Computed values

MnCrIr2O5F3 (P21/c) by r2SCAN+U => calculated E_gap 0.0 eV
triclinic mercury gold sulfide HgAu2S4 (P-1) by HSE06 => calculated E_gap 0.3 eV
BPO4 (P1) by HSE06 => calculated E_gap 9.3 eV
trigonal Bi2Ge2Te5 (P3m1) by r2SCAN+D4 => calculated E_gap 0.4 eV